Computed values

crystal, symmetry, theory, result
AgCaCl3, C2/m, r2SCAN+rVV10, hole effective mass at 4° from the normal to the ab plane 4.4 m_e; hole effective mass at 4 degrees from the crystallographic a direction 14 m_e; hole eff. mass (b direction) 30 m_e
C10H10Br4Cl2CuN2, C2/c, r2SCAN+rVV10, hole eff. mass (b direction) 7.4 m_e
Sr2GdTaO6, C2/m, r2SCAN, hole eff. mass (b direction) 1.6 m_e; hole effective mass along a direction 10° from [10−1] 1.7 m_e; hole effective mass along a direction 25° from [101] 2.8 m_e
Cs3PmP2O8, P-3m1, r2SCAN, hole effective mass in the ab plane 9.6 m_e; m_h* along c 5.4 m_e
CeBiO2Cl2, P4mm, r2SCAN+U, hole effective mass in the ab plane 29 m_e
Ta6Th2O19, P6_3/mcm, r2SCAN, hole effective mass in the ab plane 3.2 m_e; m_h* along c 24 m_e
CH3KO4S, P2_1/c, r2SCAN+rVV10, m* of holes at 6° from the c-axis 5.2 m_e; hole eff. mass (b direction) 9.6 m_e; hole effective mass at 6° from the normal to the bc plane 29 m_e
CuAs2O6, C2/c, r2SCAN, hole effective mass along [100] 1.5 m_e; hole eff. mass (b direction) 1.8 m_e; hole effective mass perpendicular to the ab plane 42 m_e
GdKGe2O6, C2/c, r2SCAN, hole effective mass at 10 degrees from the crystallographic a direction 3.4 m_e; hole eff. mass (b direction) 4.1 m_e; hole effective mass at 10° from the normal to the ab plane 20 m_e
Sn2AgYSe4, P2/m, r2SCAN+rVV10, hole effective mass at 3° from the normal to the ab plane 0.27 m_e; hole eff. mass (b direction) 0.35 m_e; hole effective mass at 3 degrees from the crystallographic a direction 0.53 m_e
GaK4Cl5, I4/m, r2SCAN+rVV10, hole effective mass in the ab plane 24 m_e; m_h* along c 0.40 m_e
AmKSiS4, P2_1, r2SCAN+rVV10, hole eff. mass (b direction) 1.4 m_e; hole effective mass along [100] 16 m_e
CoYCsSe3, Cmcm, r2SCAN+rVV10, m_h* along c 0.61 m_e; hole effective mass along [100] 0.83 m_e; hole eff. mass (b direction) 42 m_e
RbNaReH9, Pnma, r2SCAN, m_h* along c 3.8 m_e; hole eff. mass (b direction) 9.1 m_e; hole effective mass along [100] 18 m_e
CuPmOS, P4/nmm, r2SCAN, hole effective mass in the ab plane 0.94 m_e; m_h* along c 4.8 m_e
NiMg14CuO16, P4/mmm, r2SCAN+U, hole effective mass in the ab plane 29 m_e; m_h* along c 2.1 m_e
Sr5As3O12F apatite, -, r2SCAN, hole effective mass in the ab plane 23 m_e; m_h* along c 7.6 m_e
RuSrO3, Cmcm, r2SCAN, hole effective mass along [100] 0.74 m_e; m_h* along c 21 m_e
C14H12Br2N8O4Pd, P-1, r2SCAN+rVV10, hole effective mass along a direction 13° from [1−10] 45 m_e
Mo3Se4S2, P3m1, r2SCAN+rVV10, hole effective mass in the ab plane 0.98 m_e; m_h* along c 2.2 m_e
Na2Sb2C2O4F6, C2/c, r2SCAN, hole eff. mass (b direction) 1.6 m_e; m_h* along c 5.2 m_e
Cu2SiS3, Imm2, r2SCAN, hole effective mass along [100] 0.41 m_e; m_h* along c 1.6 m_e; hole eff. mass (b direction) 12 m_e
Zn2CaSrF8, I-4, r2SCAN, hole effective mass in the ab plane 12 m_e; m_h* along c 8.1 m_e
Mn6O7F5, C2, r2SCAN+U, hole effective mass at 3 degrees from the crystallographic a direction 2.8 m_e; hole effective mass at 3° from the normal to the ab plane 9.0 m_e; hole eff. mass (b direction) 17 m_e
LiGeTe2, P-1, r2SCAN+rVV10, hole effective mass along a direction 2° from [01−1] 0.28 m_e; hole effective mass at 2° from the normal to the bc plane 1.5 m_e; hole effective mass along a direction 14° from [011] 9.5 m_e
C12H16N3O2, C2/c, r2SCAN+rVV10, hole effective mass at 12 degrees from the crystallographic a direction 25 m_e; hole eff. mass (b direction) 31 m_e; hole effective mass at 12° from the normal to the ab plane 44 m_e
Mn(OH)F, R3m, r2SCAN+U+rVV10, hole effective mass in the ab plane 11 m_e; m_h* along c 26 m_e
BaLi2Br4, I-42d, r2SCAN+rVV10, hole effective mass in the ab plane 6.6 m_e; m_h* along c 1.9 m_e
VMg2SbO6, R3, r2SCAN, hole effective mass in the ab plane 10 m_e
BaSiP2O8, R-3m, r2SCAN, hole effective mass in the ab plane 2.1 m_e; m_h* along c 4.3 m_e
C6H8N6, C2/c, r2SCAN+rVV10, effective mass of holes normal to the (100) plane 1.4 m_e; hole eff. mass (b direction) 6.5 m_e; m_h* along c 10 m_e
Ac2YHoO6, P2_1/c, r2SCAN, hole effective mass at 2 degrees from the crystallographic a direction 2.4 m_e; hole eff. mass (b direction) 4.3 m_e; hole effective mass at 2° from the normal to the ab plane 4.8 m_e